Relaxed structures from a DFT study of N on O's site near the interface of SiO2 on the polar faces of Al0.25Ga0.75N

They can include metastable forms and reference structures, such as a clean host or a free molecule. Learned potentials proposed many of the starting structures, and made any amorphous part.

A periodic cell (Al20Ga59H6N76O72Si33, charge +2, net moment 1 μB), relaxed in HSE06:
266
Lattice="11.4786 0 0 -0.4415 11.4701 0 0.8757 -0.6175 24.9292" pbc="T T T"
N 8.492 7.171 0.505
N 2.301 8.828 0.468
N 4.623 11.056 0.604
N 9.401 4.148 0.704
N 3.295 5.707 0.734
N 0.161 6.437 0.724
N 5.42 7.926 0.704
N 6.237 4.884 0.764
N 1.88 0.405 0.892
N 7.221 1.897 0.895
N 1.032 3.384 0.87
N 10.752 9.553 0.867
N 7.78 10.316 0.872
N 10.369 1.127 0.956
N 4.132 2.685 0.971
Ga 10.292 7.702 1.238
Ga 4.093 9.293 1.219
Ga 3.745 0.838 1.316
Ga 11.153 4.689 1.344
Ga 8.026 5.399 1.253
Ga 1.922 7.023 1.272
Ga 7.216 8.505 1.312
Al 1.051 10.054 1.286
Ga 6.788 0.076 1.361
Ga 9.01 2.386 1.419
Ga 2.786 3.965 1.431
Al 5.018 6.166 1.382
Al 9.485 10.847 1.448
Al 0.59 1.646 1.471
Ga 5.905 3.164 1.513
N 10.272 7.71 3.229
N 4.105 9.218 3.232
N 1.1 9.972 3.217
N 6.771 0.078 3.324
N 3.726 0.846 3.299
N 0.623 1.634 3.342
N 11.166 4.68 3.298
N 8.032 5.439 3.252
N 5.004 6.209 3.29
N 1.971 7.001 3.269
N 7.157 8.476 3.271
N 9.442 10.785 3.33
N 8.971 2.396 3.373
N 5.904 3.197 3.432
N 2.805 3.987 3.373
Ga 1.951 0.317 3.867
Ga 10.321 1.114 3.929
Ga 4.116 2.644 3.944
Ga 1.028 3.431 3.943
Ga 9.389 4.205 3.922
Al 6.318 4.968 3.919
Al 3.26 5.738 3.906
Ga 0.165 6.469 3.868
Ga 8.509 7.209 3.885
Al 5.419 7.979 3.859
Al 2.384 8.745 3.877
Ga 10.78 9.489 3.858
Ga 7.658 10.263 3.912
Ga 4.568 11.009 3.912
Ga 7.205 1.865 3.967
N 1.94 0.329 5.828
N 6.324 4.964 5.827
N 3.231 5.739 5.82
N 5.411 8.013 5.782
N 2.405 8.721 5.817
N 10.77 9.499 5.826
N 10.315 1.1 5.886
N 7.184 1.832 5.918
N 4.106 2.634 5.899
N 0.992 3.433 5.886
N 9.437 4.206 5.882
N 0.183 6.433 5.858
N 8.515 7.229 5.85
N 7.622 10.297 5.895
N 4.59 10.996 5.895
Ga 0.623 1.613 6.446
Ga 8.974 2.395 6.434
Ga 2.776 3.945 6.449
Al 11.179 4.679 6.449
Al 1.924 6.964 6.409
Ga 10.297 7.718 6.428
Al 4.14 9.241 6.435
Ga 1.063 10.018 6.422
Ga 9.43 10.768 6.437
Al 6.754 0.077 6.459
Ga 3.696 0.828 6.472
Ga 5.883 3.182 6.47
Ga 8.076 5.45 6.512
Ga 5.006 6.235 6.485
Ga 7.169 8.485 6.471
N 1.926 6.938 8.327
N 6.743 0.099 8.377
N 0.655 1.564 8.408
N 8.963 2.381 8.375
N 5.849 3.22 8.443
N 2.804 3.899 8.399
N 11.174 4.637 8.352
N 10.265 7.735 8.386
N 4.181 9.218 8.369
N 1.079 10.074 8.4
N 9.438 10.755 8.429
N 3.669 0.861 8.461
N 8.034 5.427 8.488
N 5.056 6.231 8.495
N 7.126 8.459 8.457
Ga 10.321 1.13 8.9
Al 4.107 2.662 8.94
Ga 0.113 6.438 8.91
Ga 2.385 8.736 8.887
Ga 7.619 10.258 8.926
Al 1.943 0.345 9.027
Ga 7.184 1.91 8.961
Ga 1.035 3.372 9.032
Ga 9.408 4.153 9.023
Ga 3.277 5.663 9.016
Ga 10.814 9.477 8.987
Ga 4.554 11.016 9.001
Al 6.31 4.941 9.125
Ga 8.507 7.226 9.091
Al 5.415 7.983 9.134
N 4.075 2.695 10.794
N 0.139 6.47 10.84
N 2.366 8.662 10.827
N 10.3 1.135 10.852
N 7.223 1.906 10.937
N 7.661 10.299 10.894
N 1.963 0.355 11.002
N 0.982 3.275 10.996
N 9.418 4.056 10.976
N 3.2 5.7 11.011
N 10.851 9.526 11.006
N 6.305 4.916 11.096
Al 1.868 6.927 11.134
N 8.515 7.249 11.053
N 5.341 8.064 11.14
Ga 9.472 10.786 11.137
N 4.563 11.002 11.09
Ga 6.806 0.13 11.43
Ga 3.767 0.962 11.447
Al 8.968 2.312 11.466
Ga 11.206 4.661 11.505
Al 0.542 1.514 11.568
Ga 5.795 3.086 11.576
Ga 1.185 10.004 11.553
Ga 2.737 3.881 11.653
Ga 8.137 5.402 11.659
Ga 10.329 7.708 11.722
Ga 7.191 8.541 11.652
Al 3.93 9.288 11.656
Ga 4.961 6.199 11.8
O 5.199 1.973 13.056
O 2.614 9.723 13.075
O 11.608 0.883 13.18
H 2.803 3.771 13.174
O 11.397 5.188 13.223
H 10.495 7.876 13.245
O 7.911 0.437 13.321
N 8.924 1.333 13.263
O 8.699 5.295 13.367
O 7.335 9.175 13.392
O 5.017 6.065 13.626
Si 10.417 0.728 14.228
Si 10.096 5.208 14.155
Si 7.737 10.392 14.297
O 9.327 10.709 14.459
Si 5.213 2.379 14.645
O 3.415 7.803 14.612
Si 2.988 9.341 14.663
O 6.398 3.503 14.757
O 4.293 10.275 14.821
O 10.131 3.79 14.952
Si 4.193 6.42 14.967
O 3.734 2.829 15.097
O 3.006 5.336 15.23
O 10.174 6.418 15.243
O 6.777 10.597 15.539
O 5.617 1.138 15.587
O 10.771 1.43 15.604
O 1.161 3.357 15.635
Si 2.699 3.856 15.808
O 1.896 9.548 15.821
O 7.779 5.627 15.887
Si 5.239 11.035 15.882
Si 11.101 3.003 15.968
Si 7.124 4.134 16.072
O 5.083 6.62 16.339
Si 8.991 6.662 16.304
O 8.714 8.281 16.424
O 8.145 3.05 16.691
O 10.975 9.673 16.665
O 5.935 4.312 17.15
Si 1.011 9.399 17.195
Si 9.517 9.398 17.324
O 4.758 10.616 17.34
O 2.971 3.853 17.372
O 10.607 3.219 17.495
O 8.626 10.739 17.544
Si 5.589 5.803 17.685
O 9.458 6.222 17.778
O 1.101 7.943 17.931
Si 9.07 3.015 18.034
O 1.486 10.549 18.244
O 6.918 6.314 18.503
O 4.379 5.669 18.727
O 8.928 1.597 18.762
Si 3.126 4.636 18.761
O 9.853 8.912 18.826
Si 5.361 -0.435 18.912
Si 8.49 0.053 18.873
Si 8.417 5.801 18.949
O 6.912 -0.064 19.034
O 8.556 4.182 19.039
O 1.822 5.555 19.01
O 4.511 0.922 19.151
Si 1.39 7.084 19.309
Si 1.703 -0.366 19.77
O 3.399 3.441 19.792
O 4.469 9.749 19.8
O 2.105 1.186 19.968
O 2.622 7.832 20.03
Si 3.583 1.871 20.103
Si 9.943 9.85 20.159
O 8.665 10.821 20.191
O 11.203 10.847 20.151
O 8.905 6.489 20.311
O 11.572 6.935 20.286
Si 3.287 9.123 20.736
O 2.164 10.283 20.822
Si 10.179 7.146 21.074
O 9.994 8.74 21.308
O 4.319 1.911 21.533
O 5.804 -0.229 22.093
O 3.651 8.679 22.258
Si 5.238 1.17 22.613
O 10.103 6.483 22.578
O 5.369 4.22 23.23
O 6.147 8.64 23.184
O 11.476 4.286 23.307
O 1.58 7.3 23.259
O 10.207 1.917 23.404
O 6.421 1.952 23.402
O 8.785 4.11 23.41
O 2.765 4.691 23.363
O 7.399 6.257 23.413
O 1.551 0.866 23.535
Ga 6.025 10.381 23.527
O 8.209 -0.563 23.603
O 4.67 6.623 23.568
O 8.727 8.329 23.598
Si 2.716 8.371 23.568
Ga 7.021 3.724 23.735
Ga 1.205 5.564 23.691
Si 8.954 6.743 23.693
O 2.012 9.849 23.709
O 10.34 10.341 23.664
O 4.133 0.634 23.753
Si 10.213 3.461 23.813
Ga 11.282 0.588 23.898
Si 4.212 5.08 23.857
Si 6.15 7.237 23.853
Si 8.866 9.852 24.03
Si 2.72 -0.068 24.06
H 8.06 1.25 24.8
H 1.936 2.742 24.775
H 11.572 9.04 24.777
H 5.114 2.106 24.888

A periodic cell (Al20Ga59H6N76O72Si33, charge +2, net moment 1 μB), relaxed in HSE06:
266
Lattice="11.4786 0 0 -0.4415 11.4701 0 0.8757 -0.6175 24.9292" pbc="T T T"
N 8.507 7.173 0.494
N 2.317 8.828 0.476
N 4.638 11.058 0.616
N 9.418 4.149 0.709
N 3.309 5.706 0.746
N 0.179 6.437 0.738
N 5.432 7.926 0.714
N 6.252 4.884 0.773
N 1.899 0.404 0.897
N 7.239 1.896 0.903
N 1.049 3.381 0.88
N 10.77 9.556 0.873
N 7.797 10.317 0.874
N 10.384 1.126 0.962
N 4.149 2.683 0.98
Ga 10.307 7.704 1.248
Ga 4.108 9.294 1.237
Ga 3.762 0.837 1.337
Ga 8.043 5.401 1.26
Ga 1.94 7.023 1.291
Ga 7.232 8.505 1.32
Al 1.069 10.053 1.301
Ga 6.806 0.076 1.376
Ga 9.026 2.387 1.433
Ga 2.804 3.961 1.446
Ga 11.17 4.688 1.359
Al 5.033 6.165 1.397
Al 0.607 1.643 1.484
Ga 5.922 3.162 1.526
Al 9.501 10.846 1.461
N 10.289 7.708 3.237
N 4.124 9.216 3.246
N 1.119 9.968 3.228
N 6.79 0.074 3.333
N 3.745 0.841 3.313
N 11.185 4.678 3.308
N 8.051 5.438 3.258
N 5.022 6.208 3.302
N 1.99 7 3.284
N 7.176 8.473 3.276
N 9.46 10.781 3.339
N 0.641 1.629 3.352
N 8.99 2.393 3.383
N 5.923 3.193 3.443
N 2.824 3.983 3.385
Ga 1.97 0.313 3.886
Ga 10.34 1.108 3.946
Ga 9.407 4.202 3.934
Al 6.337 4.965 3.932
Al 3.279 5.734 3.923
Ga 0.182 6.467 3.883
Ga 8.526 7.208 3.901
Al 5.44 7.977 3.878
Al 2.404 8.744 3.897
Ga 10.798 9.488 3.875
Ga 7.676 10.259 3.928
Ga 4.589 11.006 3.934
Ga 7.223 1.859 3.983
Ga 4.135 2.64 3.962
Ga 1.046 3.425 3.956
N 1.964 0.322 5.84
N 6.344 4.959 5.837
N 3.252 5.734 5.833
N 5.435 8.012 5.801
N 2.428 8.72 5.835
N 10.79 9.497 5.84
N 10.336 1.09 5.898
N 7.203 1.821 5.93
N 4.125 2.627 5.913
N 1.012 3.426 5.895
N 9.458 4.201 5.891
N 0.204 6.429 5.871
N 8.535 7.227 5.865
N 7.641 10.289 5.902
N 4.615 10.991 5.911
Ga 8.994 2.388 6.446
Al 1.947 6.961 6.424
Ga 10.318 7.716 6.446
Ga 1.082 10.015 6.446
Al 6.78 0.065 6.488
Ga 3.72 0.817 6.495
Ga 0.645 1.605 6.462
Ga 5.905 3.174 6.483
Ga 2.794 3.939 6.463
Al 11.2 4.672 6.462
Ga 8.098 5.445 6.524
Ga 5.028 6.233 6.502
Ga 7.193 8.487 6.503
Al 4.166 9.239 6.464
Ga 9.442 10.758 6.463
N 1.953 6.935 8.338
N 6.777 0.08 8.404
N 0.682 1.552 8.418
N 8.984 2.371 8.378
N 5.87 3.212 8.45
N 2.82 3.891 8.411
N 11.199 4.627 8.364
N 10.291 7.732 8.4
N 4.212 9.217 8.399
N 1.1 10.072 8.421
N 9.445 10.741 8.445
N 3.697 0.849 8.478
N 8.057 5.419 8.497
N 5.078 6.229 8.511
N 7.155 8.459 8.491
Ga 10.341 1.113 8.909
Al 4.127 2.651 8.946
Ga 0.139 6.431 8.915
Ga 2.41 8.735 8.902
Ga 7.207 1.895 8.978
Ga 9.43 4.137 9.027
Ga 3.298 5.654 9.026
Ga 10.827 9.482 9.013
Ga 7.641 10.25 9.018
Al 1.971 0.342 9.058
Ga 1.053 3.354 9.052
Al 6.331 4.933 9.127
Ga 8.534 7.216 9.106
Ga 4.593 11.019 9.054
Al 5.447 7.98 9.163
N 10.322 1.126 10.833
N 4.088 2.69 10.791
N 0.174 6.457 10.842
N 2.398 8.656 10.84
N 7.237 1.908 10.93
N 1.992 0.355 11.039
N 0.997 3.25 11.026
N 9.445 4.039 10.976
N 3.219 5.685 11.023
N 10.873 9.526 11.023
N 7.687 10.271 11.014
N 6.321 4.911 11.098
Al 1.899 6.923 11.141
N 8.557 7.219 11.062
N 4.606 11.006 11.129
N 5.381 8.056 11.183
Ga 9.497 10.794 11.234
Ga 3.808 0.967 11.508
Al 8.987 2.286 11.479
Ga 5.814 3.074 11.545
Ga 11.227 4.649 11.496
Ga 6.852 0.155 11.588
Al 0.537 1.474 11.601
Ga 8.161 5.375 11.641
Ga 1.207 10 11.571
Ga 2.757 3.861 11.659
Ga 10.367 7.701 11.71
Ga 7.248 8.495 11.744
Al 3.966 9.293 11.653
Ga 4.978 6.189 11.801
O 5.131 1.911 13.027
O 2.592 9.729 13.081
O 11.5 0.735 13.166
N 8.867 1.286 13.207
H 2.838 3.729 13.183
O 11.393 5.204 13.217
H 10.569 7.873 13.23
O 7.791 0.525 13.319
O 8.676 5.212 13.368
O 4.991 6.055 13.634
O 7.558 8.717 13.576
Si 10.087 5.213 14.126
Si 10.261 0.641 14.195
O 9.256 10.603 14.527
Si 5.212 2.256 14.628
O 3.222 7.685 14.562
Si 2.953 9.264 14.633
O 6.334 3.45 14.727
Si 7.972 9.623 14.794
O 4.337 10.072 14.797
Si 4.099 6.362 14.934
O 10.165 3.872 15.017
O 10.078 6.512 15.146
O 3.75 2.664 15.18
O 3.004 5.193 15.209
O 5.712 0.974 15.471
O 10.649 1.409 15.541
O 1.164 3.199 15.605
O 6.769 10.293 15.599
Si 2.692 3.723 15.809
O 7.651 5.718 15.789
O 1.905 9.541 15.819
Si 5.274 10.876 15.834
Si 11.084 2.937 15.937
Si 7.047 4.176 15.993
Si 8.853 6.762 16.123
O 8.648 8.563 16.101
O 4.959 6.652 16.318
O 8.126 3.159 16.613
O 10.995 9.709 16.66
O 5.88 4.359 17.091
Si 1.04 9.403 17.191
Si 9.53 9.583 17.286
O 4.697 10.587 17.298
O 2.886 3.795 17.386
O 10.597 3.161 17.474
O 8.653 10.919 17.489
Si 5.481 5.828 17.648
O 9.252 6.587 17.652
O 1.073 7.946 17.918
Si 9.037 3.106 17.961
O 1.513 10.549 18.237
O 6.792 6.39 18.459
O 4.293 5.645 18.7
Si 8.432 0.168 18.842
O 8.761 1.738 18.756
Si 3.048 4.605 18.757
O 9.699 8.988 18.757
Si 5.308 -0.443 18.86
O 8.595 4.37 18.874
Si 8.325 5.968 18.852
O 6.873 -0.093 18.957
O 1.749 5.54 19.005
O 4.485 0.929 19.111
Si 1.356 7.082 19.299
Si 1.691 -0.38 19.764
O 3.349 3.432 19.806
O 4.416 9.762 19.779
O 2.101 1.163 19.991
O 2.602 7.808 20.013
Si 3.574 1.863 20.101
Si 9.871 9.913 20.115
O 11.169 10.85 20.059
O 8.64 10.942 20.146
O 8.839 6.596 20.227
O 11.509 6.985 20.241
Si 3.257 9.105 20.729
O 2.102 10.235 20.824
Si 10.117 7.194 21.034
O 9.922 8.793 21.248
O 4.349 1.9 21.506
O 5.815 -0.238 22.101
O 3.648 8.656 22.237
O 10.048 6.5 22.511
Si 5.255 1.168 22.61
O 5.38 4.223 23.239
O 6.141 8.643 23.196
O 11.464 4.332 23.304
O 1.587 7.304 23.268
O 10.242 1.932 23.396
O 6.438 1.954 23.39
O 8.792 4.113 23.414
O 2.776 4.686 23.374
O 7.395 6.264 23.415
O 1.566 0.861 23.538
Ga 6.035 10.385 23.547
O 8.221 -0.56 23.602
O 4.669 6.625 23.579
O 8.738 8.337 23.592
Si 2.733 8.366 23.574
O 4.143 0.651 23.747
Ga 7.03 3.723 23.749
Ga 1.225 5.567 23.712
Si 8.95 6.75 23.685
O 2.048 9.852 23.705
O 10.351 10.348 23.652
Si 10.225 3.473 23.819
Ga 11.297 0.593 23.911
Si 4.222 5.078 23.873
Si 6.149 7.24 23.867
Si 8.88 9.859 24.035
Si 2.74 -0.065 24.067
H 8.078 1.249 24.808
H 1.955 2.74 24.786
H 11.591 9.041 24.783
H 5.123 2.099 24.896

A periodic cell (Al20Ga59H6N76O72Si33, charge +1), relaxed in HSE06:
266
Lattice="11.4786 0 0 -0.4415 11.4701 0 0.8757 -0.6175 24.9292" pbc="T T T"
N 8.498 7.186 0.507
N 2.306 8.843 0.469
N 4.629 11.072 0.602
N 9.408 4.165 0.704
N 3.301 5.725 0.739
N 0.167 6.452 0.728
N 5.427 7.944 0.707
N 6.244 4.902 0.764
N 1.888 0.421 0.891
N 7.228 1.914 0.889
N 1.04 3.401 0.87
N 10.76 9.57 0.865
N 7.789 10.333 0.867
N 10.377 1.142 0.951
N 4.14 2.702 0.968
Ga 10.299 7.719 1.246
Ga 4.099 9.31 1.228
Ga 3.754 0.856 1.322
Ga 8.033 5.415 1.262
Ga 1.927 7.039 1.284
Ga 7.224 8.522 1.319
Al 1.058 10.071 1.293
Ga 6.796 0.094 1.361
Ga 9.017 2.402 1.42
Ga 2.795 3.981 1.438
Ga 11.16 4.706 1.352
Al 5.025 6.183 1.39
Al 0.599 1.662 1.474
Ga 5.913 3.18 1.516
Al 9.493 10.864 1.45
N 10.28 7.728 3.229
N 4.114 9.237 3.234
N 1.111 9.989 3.214
N 6.781 0.098 3.316
N 3.738 0.865 3.297
N 0.636 1.655 3.339
N 11.176 4.702 3.299
N 8.042 5.46 3.255
N 5.014 6.229 3.294
N 1.979 7.021 3.274
N 7.167 8.493 3.271
N 9.452 10.804 3.326
N 8.981 2.416 3.368
N 5.915 3.216 3.43
N 2.818 4.007 3.374
Ga 1.964 0.334 3.873
Ga 10.332 1.134 3.932
Ga 1.039 3.453 3.948
Ga 9.399 4.224 3.93
Al 6.329 4.987 3.928
Al 3.27 5.758 3.917
Ga 0.171 6.49 3.884
Ga 8.519 7.231 3.901
Al 5.43 7.999 3.871
Al 2.392 8.767 3.89
Ga 10.791 9.509 3.863
Ga 7.667 10.283 3.916
Ga 4.58 11.028 3.921
Ga 7.215 1.882 3.971
Ga 4.128 2.663 3.953
N 1.96 0.345 5.822
N 6.338 4.984 5.83
N 3.243 5.763 5.824
N 5.423 8.037 5.789
N 2.413 8.746 5.824
N 10.783 9.521 5.816
N 10.332 1.126 5.875
N 7.196 1.848 5.912
N 4.12 2.655 5.901
N 1.007 3.463 5.881
N 9.451 4.229 5.881
N 0.191 6.459 5.867
N 8.529 7.254 5.861
N 7.631 10.318 5.88
N 4.607 11.015 5.893
Ga 0.647 1.637 6.439
Ga 8.986 2.415 6.439
Al 1.935 6.988 6.422
Ga 1.064 10.042 6.446
Ga 9.44 10.788 6.436
Al 6.772 0.093 6.474
Ga 3.715 0.844 6.484
Ga 5.902 3.198 6.483
Ga 2.79 3.968 6.459
Al 11.191 4.703 6.463
Ga 8.092 5.472 6.525
Ga 5.02 6.257 6.496
Ga 10.31 7.754 6.456
Ga 7.183 8.516 6.493
Al 4.151 9.264 6.451
N 1.935 6.964 8.331
N 6.765 0.112 8.379
N 0.703 1.594 8.376
N 8.976 2.399 8.364
N 5.873 3.237 8.447
N 2.825 3.924 8.402
N 11.188 4.662 8.363
N 10.28 7.784 8.409
N 4.189 9.244 8.378
N 1.072 10.103 8.416
N 9.446 10.786 8.384
N 3.701 0.88 8.459
N 8.053 5.448 8.494
N 5.072 6.254 8.496
N 7.142 8.494 8.468
Ga 10.361 1.142 8.868
Al 4.128 2.681 8.945
Ga 0.117 6.471 8.927
Ga 2.384 8.769 8.897
Al 1.974 0.371 9.034
Ga 7.206 1.913 8.984
Ga 1.053 3.389 9.042
Ga 9.422 4.157 9.04
Ga 3.289 5.691 9.022
Ga 7.662 10.297 8.981
Ga 4.587 11.039 9.036
Al 6.328 4.961 9.129
Ga 8.521 7.254 9.101
Al 5.429 8.011 9.141
Ga 10.785 9.55 9.064
N 10.408 1.212 10.746
N 4.101 2.72 10.792
N 2.354 8.693 10.827
N 0.141 6.5 10.855
N 7.69 10.326 10.917
N 2.019 0.38 10.996
N 7.241 1.902 10.953
N 1.019 3.302 11.008
N 9.427 4.049 10.991
N 3.208 5.733 11.01
N 6.318 4.933 11.097
Al 1.871 6.957 11.139
N 8.525 7.261 11.051
N 5.344 8.08 11.135
N 10.805 9.621 11.071
N 4.585 11.015 11.111
Ga 9.441 10.976 11.415
Ga 6.836 0.127 11.549
Ga 3.812 0.991 11.486
Al 9.021 2.251 11.456
Ga 11.214 4.673 11.507
Al 0.585 1.513 11.55
Ga 5.827 3.091 11.561
Ga 2.765 3.908 11.65
Al 3.927 9.306 11.645
Ga 1.165 10.045 11.575
Ga 8.158 5.411 11.651
Ga 10.323 7.77 11.73
Ga 7.21 8.567 11.652
Ga 4.974 6.221 11.796
N 9.073 0.904 12.935
O 5.16 1.929 13.037
O 11.65 0.698 13.114
O 2.583 9.696 13.083
H 2.857 3.807 13.17
O 11.403 5.185 13.232
H 10.502 7.872 13.258
O 7.796 0.321 13.366
O 8.695 5.328 13.366
O 7.318 9.062 13.426
O 4.991 6.062 13.624
Si 10.379 0.575 14.111
Si 10.092 5.215 14.146
Si 7.673 10.331 14.297
Si 5.198 2.326 14.631
O 9.265 10.602 14.562
O 6.379 3.46 14.729
O 3.372 7.773 14.651
Si 2.946 9.313 14.664
O 4.239 10.258 14.825
O 10.099 3.799 14.942
Si 4.167 6.391 14.968
O 3.721 2.777 15.094
O 2.994 5.289 15.233
O 10.166 6.414 15.248
O 10.716 1.391 15.442
O 5.612 1.096 15.582
O 1.139 3.289 15.578
O 6.713 10.48 15.563
Si 2.669 3.802 15.782
O 1.855 9.528 15.824
Si 11.067 2.928 15.881
O 7.765 5.581 15.886
Si 5.208 10.989 15.882
Si 7.109 4.085 16.046
O 5.068 6.579 16.338
Si 8.97 6.63 16.297
O 8.669 8.238 16.436
O 8.12 2.997 16.669
O 10.94 9.642 16.672
O 5.914 4.258 17.123
Si 0.976 9.38 17.195
Si 9.473 9.368 17.309
O 4.7 10.593 17.342
O 10.598 3.099 17.43
O 2.91 3.797 17.356
O 8.581 10.704 17.544
Si 5.574 5.744 17.67
O 9.447 6.188 17.77
O 1.083 7.93 17.941
Si 9.066 2.952 17.994
O 1.447 10.536 18.245
O 6.901 6.239 18.506
Si 3.086 4.593 18.734
O 4.356 5.604 18.705
O 8.897 1.556 18.759
O 9.812 8.882 18.816
Si 5.318 -0.456 18.905
Si 8.448 0.017 18.867
Si 8.414 5.744 18.934
O 6.869 -0.087 19.031
O 8.58 4.128 19.008
O 1.795 5.529 18.986
O 4.469 0.9 19.15
Si 1.374 7.056 19.304
Si 1.661 -0.399 19.775
O 3.341 3.408 19.784
O 4.431 9.734 19.805
O 2.076 1.145 20.005
O 2.617 7.781 20.035
Si 3.549 1.846 20.108
Si 9.9 9.819 20.145
O 11.156 10.825 20.145
O 8.617 10.782 20.189
O 8.898 6.43 20.303
O 11.56 6.909 20.288
Si 3.257 9.09 20.734
O 2.107 10.221 20.817
Si 10.159 7.115 21.062
O 9.961 8.707 21.293
O 4.314 1.91 21.523
O 5.802 -0.224 22.094
O 3.642 8.666 22.255
Si 5.24 1.18 22.607
O 10.091 6.476 22.576
O 5.368 4.228 23.238
O 6.148 8.652 23.183
O 11.481 4.301 23.305
O 1.57 7.318 23.271
O 10.219 1.931 23.401
O 6.427 1.964 23.386
O 8.787 4.114 23.408
O 2.769 4.711 23.366
O 7.401 6.27 23.419
O 1.559 0.878 23.53
Ga 6.028 10.393 23.53
O 8.214 -0.552 23.595
O 4.678 6.634 23.571
O 8.733 8.341 23.597
Si 2.714 8.382 23.575
O 10.344 10.355 23.648
Ga 7.024 3.735 23.74
Ga 1.207 5.578 23.701
Si 8.956 6.756 23.699
O 2.024 9.866 23.705
O 4.138 0.653 23.752
Si 10.218 3.474 23.815
Ga 11.29 0.6 23.897
Si 4.216 5.094 23.866
Si 6.154 7.252 23.859
Si 8.872 9.866 24.027
Si 2.728 -0.052 24.062
H 8.068 1.268 24.795
H 1.944 2.762 24.776
H 11.581 9.052 24.775
H 5.116 2.123 24.885
